Calculated properties

| formula | symmetry | system | theory | remark | result |
|---|---|---|---|---|---|
| trigonal Sn2SiGe3 | P3m1 | point defect Sb_Sn (next to 3 Ge and 1 Si), 1/8 substitution | DFT (PBEsol) | - | ΔE_sub 0.53 eV |
| cubic Li2PdAl | F-43m | (1 1 0)-oriented surface, thickness t = 4.3 Å | DFT (PBE) | - | mean nearest-neighbor separation 2.546 Å; height difference between the highest and lowest nuclei in the film 2.993 Å; shortest interatomic distance 2.461 Å |
| rhombohedral AsSbI6 | R3 | free-standing 2D crystal, layer number N = 1 | r2SCAN+rVV10 | - | electron affinity (EA) 3.93 eV |
| trigonal AlGaB2P4 | P3m1 | neutral point defect B_P (site 2 of 4), 32-atom supercell, referenced to the pure elements | DFT (PBEsol) | - | formation energy 1.55 eV |
| hexagonal manganese monoantimonide | - | (11-20)-oriented surface, thickness t = 6.1 Å | DFT (PBE) | - | electron work function 4.33 eV |
| marcasite-type ruthenium diarsenide | Pnnm | (1 0 0)-oriented surface, thickness t = 5.4 Å | DFT (LDA) | - | electron work function 4.96 eV |
| hexagonal Re2C | P63/mmc | neutral point defect V_Re, 24-atom host supercell, C-rich regime | DFT (PBEsol) | doubtful: it includes the strain energy of another functional's geometry | formation energy 4.81 eV |
| cubic GdLi | Pm-3m | (1 1 0)-oriented surface, thickness t = 5.2 Å | r2SCAN+D4 | - | surface energy 0.73 J/m² |